Calculated properties

Crystal  Symmetry  System  Functional  Remark  Result
NaCl-type chromium monocarbide  -  -  LDA  without LO-TO splitting  highest optical phonon frequency at Γ 491 cm⁻¹
Ge4SnSSe4  R3m, #160  +2.25% axial strain in the [1-100] direction  SCAN+rVV10  -  calculated smallest direct gap 0.501 eV